Simulation summary

## Sc4Ru2PdZn (space group R-3m, no. 166), 99Ru nuclear gamma resonance (NGR) spectrum
r2SCAN results
isomer shift against Ru metal (Ru): 0.06 mm/s
quadrupole coupling (Ru): -0.10 mm/s
field gradient Vzz (Ru): -1.32 ×10²¹ V/m²
field gradient's asymmetry (Ru): 0.00

## As2OS2 (space group P1)
r²SCAN+rVV10 results
electrons per atom (filled shells, As 4s): 1.7
band centre from the valence band top (filled shells, As 4s): -9.47 eV
electrons per atom (filled shells, As 4p): 2.1
band centre from the valence band top (filled shells, As 4p): -3.98 eV
electrons per atom (filled shells, O 2p): 4.8
band centre from the valence band top (filled shells, O 2p): -4.48 eV

## Nb2CoSi2 (space group C2/m, no. 12)
r2SCAN results
elastic constant (C44): 147 GPa
elastic constant (C55): 123 GPa
elastic constant (C66): 140 GPa
elastic constant (C15): 9.4 GPa
elastic constant (C25): -1.1 GPa
elastic constant (C35): 5.2 GPa

## Ag2Cr3TaS8 (space group P1, no. 1)
r2SCAN results
volume: 21.0 Å³ per atom